We ran rVV10 on P on the Te site (P_Te) (site 2 of 5) in TiPt₄Se₅Te₅ (P3m1, no. 156) (x_P = 6.67%) and found that its average DOS within approximately ±0.4 eV of the Fermi level is 0.426 states/eV per atom, its electron spin polarization in an energy window around EF is 9.31 % and its highest spin magnetic moment among all atomic sites is 0.205 μB.
We ran DFT-r2SCAN on Pt on the In site (Pt_In) in TiAl3-type Pd₃In (I4/mmm, no. 139) (1 out of 8) and found that its a-axis lattice constant is 4.058 Å, its length of lattice vector c is 7.694 Å, its mean dopant-site bond length (CN = 12) is 2.797 Å and its change in average atomic volume is -0.857 %.
We ran DFT-r2SCAN on the (100) surface of SrRu2Ge2 (I4/mmm) (4.3 Å film) and found that its calculated band gap is 0.00 eV.
When a nanosheet of ordered BiSbS₁.₅Te₁.₅ (Pm, no. 6) (2 layers thick) is calculated with TASK, the calculated lowest direct band-gap energy E_dir is 1.190 eV.
When the (100) surface of AgIBr₂ (C2/m, no. 12) (d_slab = 14.7 Å) is calculated with r2SCAN+D4, the E_surf is 0.18 J m-2.
We ran DFT-r2SCAN on LiEuPSe4 (Ama2) and found that its average DOS within approximately ±0.4 eV of the Fermi level is 1.195 states/eV per atom, its electron spin polarization in an energy window around EF is 98.11 % and its highest spin magnetic moment among all atomic sites is 6.891 μB.
When the (100) surface of HfPtPd₂ (I4/mmm, no. 139) (d_slab = 9.9 Å) is calculated with HSE12s (remark: doubtful: it includes the strain energy of another functional's geometry), the E_surf is 1.95 J m-2.
We ran r2SCAN+SOC on the (110) surface of TaRhAl₂ (P4/mmm, no. 123) (d_slab = 16.5 Å) and found that its electron work function is 4.50 eV.
We ran DFT-r2SCAN on Mg on the Mn site (Mg_Mn) (next to 4 Ge and 4 Mn) in inverse Heusler Mn₂CoGe (1 out of 16) (remark: doubtful: the run may have ended in a false, metastable or unconverged electronic or spin state) and found that its substitution energy is 0.09 eV.
We ran DFT-PBEsol on a neutral C vacancy (V_C) (site 3 of 3) in TiTa₃Nb₂C₃ (P3m1, no. 156) (36 atoms per supercell, pure elements as reference) and found that its E_f is 2.65 eV.
When the (100) surface of Ti₄Ta₄W₃ (C2/m, no. 12) (d_slab = 14.4 Å) is calculated with DFT-PBEsol, the E_surf is 2.23 J m-2.
When SrMgLaIn (F-43m) is calculated with r2SCAN-L, the average DOS within approximately ±0.4 eV of the Fermi level is 0.685 states/eV per atom.